Computed values

- amorphous SiO2 surface with an OH density of 4.1 nm⁻², tetrakis(dimethylamido)hafnium adsorbed on a full inhibitor layer of butanoic acid (bound by nPrCOOH + OH* → C4H7O2* + H2O; 3.4 per nm²), surface cell area 1.45 nm²: ωB97M-V//r2SCAN+rVV10 (remark: not checked against measurements; one patch of a glass that a learned potential made; the slab has a lower form) ΔE_ads for the molecularly adsorbed state (negative = stable) -0.97 eV